First-principles data

crystal & space group & theory & result \\
\hline
intermetallic La6PdGa3 & Pnnm & r2SCAN & density of electronic states at εF 0.82 per eV per atom \\
intermetallic La3PtAg2In3 & P-62m & r2SCAN & formation enthalpy -0.69 eV/atom \\
ordered Hf0.5Zr0.5Sb0.5P0.5 & P63mc & r2SCAN & Zr quadrupolar coupling constant CQ (absolute value) 7.43 MHz; maximum zirconium nuclear quadrupole resonance (NQR) frequency 2.23 MHz; electric field gradient Vzz at Sb -4.14 ×10²¹ V/m²; (Vxx − Vyy)/Vzz at the Sb site 0.00; Sb quadrupolar coupling constant CQ (absolute value) 54.4 MHz; maximum antimony nuclear quadrupole resonance (NQR) frequency 16.3 MHz \\
intermetallic TiGa2 & I41/amd & r2SCAN & mean atoms-in-molecules (AIM) charge on Ti 1.15 e; mean atoms-in-molecules (AIM) charge on Ga -0.57 e \\
intermetallic Ag4Au3In2 & P-1 & r2SCAN & mean atoms-in-molecules (AIM) charge on Ag 0.04 e; mean atoms-in-molecules (AIM) charge on Au -0.49 e; mean atoms-in-molecules (AIM) charge on In 0.65 e \\
intermetallic YNb2Co2 & I4/mmm & r2SCAN & volume-normalized absorption cross section of a small nanosphere in water (400–700 nm) 9.3 μm²/μm³; volume-normalized absorption cross section of a small nanosphere in water (700–1350 nm) 5.2 μm²/μm³ \\
lanthanum rhodium gold germanide LaRhAuGe2 & P4/nmm & r2SCAN & CIELAB lightness 73; a* value 3; CIELAB b* (+ yellow, − blue) 3; CIELAB chroma 4 \\
lithium calcium germanide LiCa2Ge3 & Pnnm & r2SCAN & minimum Ge–Ge interatomic distance 2.44 Å; closest Li–Ge contact distance 2.69 Å; closest Ca–Ge contact distance 2.95 Å \\
rubidium holmium sulfide RbHoS2 & R-3m & r2SCAN+rVV10 & ⟨V_Bader⟩(Rb) 26.9 Å3; ⟨V_Bader⟩(Ho) 15.3 Å3; ⟨V_Bader⟩(S) 32.0 Å3 \\
strontium zirconium oxide Sr4Zr4O11 & P1 & r2SCAN & elastic stiffness C45 7.5 GPa; elastic stiffness C46 -0.8 GPa; elastic stiffness C56 0.7 GPa \\
ordered Ti2Ga0.5Al0.5O & P-6m2 & r2SCAN & K0 169 GPa \\
BiAtCl4 & C2/c & r2SCAN+rVV10 & Bi 6s orbital occupancy per atom 2.0; occupied Bi 6s band centre relative to the VBM -9.84 eV; Bi 6p orbital occupancy per atom 1.8; At 6p orbital occupancy per atom 4.7; occupied At 6p band centre relative to the VBM -1.06 eV; Cl 3p orbital occupancy per atom 5.4 \\
La2GeO4Se & Pbcm & r2SCAN & mean atoms-in-molecules (AIM) charge on La 2.14 e; mean atoms-in-molecules (AIM) charge on Ge 2.39 e; mean atoms-in-molecules (AIM) charge on O -1.35 e; mean atoms-in-molecules (AIM) charge on Se -1.27 e \\
TaNbC & P3m1 & r2SCAN & CIELAB lightness 76; a* value 0.00; CIELAB b* (+ yellow, − blue) 2; CIELAB chroma 2 \\
ScZr3C2 & P-3m1 & r2SCAN & electric field gradient Vzz at Sc -0.28 ×10²¹ V/m²; (Vxx − Vyy)/Vzz at the Sc site 0.00; Sc quadrupolar coupling constant CQ (absolute value) 1.48 MHz; maximum scandium nuclear quadrupole resonance (NQR) frequency 0.316 MHz; electric field gradient Vzz at Zr 1.97 ×10²¹ V/m²; (Vxx − Vyy)/Vzz at the Zr site 0.97 \\
strontium silver aluminum germanide Sr3AgAl3Ge2 & P-62m & r2SCAN & Sr 4d PDOS at EF (states/eV/Sr atom) 0.16; Ag 4d PDOS at EF (states/eV/Ag atom) 0.048; Al 3p PDOS at EF (states/eV/Al atom) 0.18; Ge 4s PDOS at EF (states/eV/Ge atom) 0.030; Ge 4p PDOS at EF (states/eV/Ge atom) 0.21 \\
barium yttrium uranium oxide Ba2YUO6 & I4/m & r2SCAN+U & magnitude of the U spin magnetic moment with spin-orbit coupling 0.84 Bohr magnetons; spin contribution to the total magnetic moment with SOC 0.95 μB per formula unit \\
copper tin phosphide Cu2SnP & Pmmn & r2SCAN & mean atoms-in-molecules (AIM) charge on Cu 0.10 e; mean atoms-in-molecules (AIM) charge on Sn 0.33 e; mean atoms-in-molecules (AIM) charge on P -0.53 e \\
yttrium silver sulfide YAg3S3 & R-3 & r2SCAN & me* in the ab plane 0.65 m_0; electron effective mass along the c axis 0.22 m_0 \\
Bi3Te2Se2 & C2/m & r2SCAN+rVV10 & ρλ product along the least favorable axis 94.4 ×10⁻¹⁶ Ω m² \\
CsK4ReO6 & C2/m & r2SCAN & O 2p orbital occupancy per atom 5.0; occupied O 2p band centre relative to the VBM -1.60 eV \\
Ba2ZnGeO & P21/m & r2SCAN+rVV10 shifted to the HSE06 gap & b-axis refractive index at 589 nm 3.03; refractive index at 589 nm nearly normal to the ab plane 2.99; 589 nm refractive index along an indicatrix axis inclined at 6° to a 3.09 \\
intermetallic MgZrAg2 & P4/mmm & r2SCAN & volume-normalized absorption cross section of a small nanosphere in water (400–700 nm) 25 μm²/μm³; volume-normalized absorption cross section of a small nanosphere in water (700–1350 nm) 5.2 μm²/μm³ \\
Cs2BaNp2O7 & I4/mmm & r2SCAN & convex hull distance ΔE_hull 24 meV/atom; atomisation energy per atom 5.65 eV/atom; mass per unit volume 7.23 g/cm^3; heat of formation with spin-orbit effects included -2.997 eV/atom \\